First-principles data

We ran harmonic transition-state theory on RPBE//rev-vdW-DF2 on the reaction cyclo[C(CH2CH)CHCHCHCH]* → cyclo[C(CH2C)CHCHCHCH]* + H* on Ir(100) and found that its log₁₀ of the forward rate constant kf (s⁻¹) at 200 °C is 6.8, its log₁₀ of the forward rate constant kf (s⁻¹) at 300 °C is 7.9, its log₁₀ of the forward rate constant kf (s⁻¹) at 400 °C is 8.7 and its common logarithm of the rate constant of the back reaction in s⁻¹ per site, at 300 °C and unit coverages is 6.0.
When HCHO(ads) → HCO(ads) + H(ads) on Ru(0001) with 2.9 nm⁻² of preadsorbed trimethylenemethane (1.02 nm² cell, tmm: trimethylenemethane) is calculated with harmonic transition-state theory on rev-vdW-DF2 (remark: this method missed its lab check on clean surfaces' barriers), the log₁₀ of the forward rate constant kf (s⁻¹) at 200 °C is 11.9, the log₁₀ of the forward rate constant kf (s⁻¹) at 300 °C is 12.2 and the log₁₀ of the forward rate constant kf (s⁻¹) at 400 °C is 12.3.
We ran harmonic transition-state theory on rev-vdW-DF2 on the reaction cyclo[C(CH2O)CHCHCHCH]* + O* → cyclo[C(CHO)CHCHCHCH]* + OH* on Rh(100) (remark: this method missed its lab check on barriers) and found that its common logarithm of the rate constant of the forward reaction in s⁻¹ per site, at 200 °C and unit coverages is 1.2, its common logarithm of the rate constant of the forward reaction in s⁻¹ per site, at 300 °C and unit coverages is 3.3, its common logarithm of the rate constant of the forward reaction in s⁻¹ per site, at 400 °C and unit coverages is 4.7 and its common logarithm of the rate constant of the back reaction in s⁻¹ per site, at 300 °C and unit coverages is 0.7.
We ran harmonic transition-state theory on rev-vdW-DF2 on the reaction Al(Me-amd)(CH3)2* → Al(Me-amd)(CH3)* + CH3* on Al/Ru-terminated RuAl(110) (Me-amd: N,N'-dimethylacetamidinate) (remark: this method missed its lab check on barriers) and found that its log₁₀ of the forward rate constant kf (s⁻¹) at 200 °C is 11.4, its log₁₀ of the forward rate constant kf (s⁻¹) at 300 °C is 11.6, its log₁₀ of the forward rate constant kf (s⁻¹) at 400 °C is 11.8, its common logarithm of the rate constant of the back reaction in s⁻¹ per site, at 300 °C and unit coverages is 6.8 and its log10 of the fraction of gas-phase collisions with the surface that lead to reaction at 300 °C is 0.0.